{"formula": "ordered Mg0.5Hg0.5Te", "sg": "C2/c", "xc": "DFT-LDA", "hole effective mass m_h* harmonically averaged over directions [m_e]": 0.359}
{"formula": "Cs4Au2AsP", "sg": "Amm2", "case": "-2.4% uniaxial strain along [100], other dimensions held", "xc": "GLLB-SC", "hole effective mass m_h* harmonically averaged over directions [m_e]": 1.204}
{"formula": "CH3SnNO", "sg": "Pnma", "xc": "r²SCAN+D3(BJ)", "hole effective mass m_h* harmonically averaged over directions [m_e]": 3.838}
{"formula": "InSiO3", "sg": "P-31m", "case": "-3% uniaxial strain along [1-100]", "xc": "mBJ", "hole effective mass m_h* harmonically averaged over directions [m_e]": 1.246}
{"formula": "CsCl-type barium sulfide", "case": "at 6 GPa", "xc": "r2SCAN meta-GGA", "remark": "doubtful", "hole effective mass m_h* harmonically averaged over directions [m_e]": 0.464}
{"formula": "ordered Zr0.75Ti0.25O2", "sg": "Pmm2", "xc": "TPSS", "hole effective mass m_h* harmonically averaged over directions [m_e]": 1.599}
{"formula": "C2H6Cl5SeTa", "sg": "Cmc21", "case": "at 1 GPa", "xc": "rVV10", "hole effective mass m_h* harmonically averaged over directions [m_e]": 3.018}
{"formula": "C2H5N3O3", "sg": "Cc", "case": "at 4 GPa", "xc": "HSE06+D3(BJ)", "remark": "doubtful", "hole effective mass m_h* harmonically averaged over directions [m_e]": 3.721}
{"formula": "PbMg5S4Se2", "sg": "P3m1", "xc": "BEEF-vdW", "remark": "doubtful", "hole effective mass m_h* harmonically averaged over directions [m_e]": 0.750}
{"formula": "Rb2FeBr5", "sg": "I4mm", "xc": "TM", "remark": "not the ground state; doubtful", "hole effective mass m_h* harmonically averaged over directions [m_e]": 2.756}
{"formula": "BaBi2S4", "sg": "Cmcm", "xc": "GGA-PBEsol", "remark": "doubtful", "hole effective mass m_h* harmonically averaged over directions [m_e]": 0.355}
{"formula": "C6H22Br4N2Sn", "sg": "P-1", "xc": "rVV10", "hole effective mass m_h* harmonically averaged over directions [m_e]": 2.229, "modulus of rigidity (Hill average) [GPa]": 5.70, "modulus of elasticity (Hill average) [GPa]": 15.05, "ν (Hill average)": 0.319}
{"formula": "NaNCO", "sg": "Cm", "xc": "rVV10", "remark": "doubtful", "hole effective mass m_h* harmonically averaged over directions [m_e]": 2.511}
{"formula": "C3H20N4O10", "sg": "Fmm2", "case": "at 3 GPa", "xc": "vdW-DF3-opt2", "remark": "doubtful", "hole effective mass m_h* harmonically averaged over directions [m_e]": 5.060}
{"formula": "CsRbLi2Br4", "sg": "Imm2", "xc": "r²SCAN+D3(BJ)", "remark": "doubtful", "hole effective mass m_h* harmonically averaged over directions [m_e]": 1.321}
{"formula": "Cd2MoWO8", "sg": "I-4", "xc": "GGA-PBEsol", "remark": "doubtful", "hole effective mass m_h* harmonically averaged over directions [m_e]": 2.555}